formula; space group; case; method; remark; result
(-111)-oriented monoclinic HfO2 after surface hydroxylation (2.3 × 10¹⁴ terminal and 2.3 × 10¹⁴ bridging OH groups/cm²); -; "surface O atom (bonded to H and Hf, and to Fe of the adsorbate; accepting an H bond from O; 0.1 Å above the adsorbate-free surface's top heavy atom) beside the adsorbed product of the step Fe(CO)5 → Fe(CO)4* + CO, coverage 0.76 per nm²"; r²SCAN on r²SCAN+rVV10 geometries; the product may have lower forms; atoms-in-molecules (AIM) charge on O in the ground state -1.25 e
hydroxylated h-La2O3(0001) with 10.0 OH nm⁻²; -; "surface O atom (bonded to 3 La, and to Zr of the adsorbate; 0.3 Å below the adsorbate-free surface's top heavy atom) beside the adsorbed product of the step O-Zr(NEtMe)3* + H2O → O-Zr(NEtMe)2(OH)* + HNEtMe (earlier: Zr(NEtMe)4 binds at O-H and loses NEtMe as HNEtMe), coverage 0.83 per nm²"; r²SCAN on r²SCAN+rVV10 geometries; "one of several forms of this termination; the surface is metastable, as it has a lower form; the product may have lower forms; a little less sure, as it converged slowly"; q_Bader(O) with the core hole (hole charge included) -0.80 e
β-gallium(III) oxide; -; H(i)-Sn(Ga) pair, charge 0, on the Ga site with 6 O at 1.94 to 2.07 Å, atom: O with 2 Ga at 1.86 Å and 1 Sn at 2.03 Å, 2.0 Å from the defect; r2SCAN meta-GGA; -; "QTAIM atomic charge of O in the ground state -1.30 e; Bader charge difference Δq of O (defective minus pristine crystal) 0.00 e"
monoclinic zirconium dioxide; P2_1/c, monoclinic; H(i)-Sc(Zr) pair, charge 0; r2SCAN meta-GGA; -; Bader charge of one O atom 5.3 Å from the defect center -1.35 e